| Compound | Case | Method | Remark | Ground-state Bader charge of Ni [e] | Bader charge of Ni with the core hole (hole charge included) [e] |
|---|---|---|---|---|---|
| clean (110)-oriented NiAl surface | surface Ni atom (bonded to H, 6 Al and 4 Ni; 0.1 Å below the adsorbate-free surface's top heavy atom; one of 2 alike) beside reacted H2Se (split into Se (on Al and Ni) and 2 × H (on Ni)), surface coverage 1.08 nm⁻² | r²SCAN on r²SCAN+rVV10 geometries | other products may be lower | -1.38 | -0.62 |